First-principles data

low-density a-InGaZnO$_4$ (ρ = 5.24 g/cm³), O atom (bonded to 1 In, 1 Ga and 1 Zn; 3.18 Å from the defect) at interstitial H (charge -1; as a hydroxyl; nearest metals In at 2.6 Å, In at 2.6 Å, Ga at 2.7 Å, Ga at 2.8 Å and In at 2.8 Å) / HSE06 on r2SCAN geometries (remark: such values missed their lab check; a learned potential made the glass; metals trap two of the electrons, and in HSE06 such forms are almost never as stable as charge +1) / ¹⁷O quadrupole coupling C_Q (eQV_zz/h) 5.14 MHz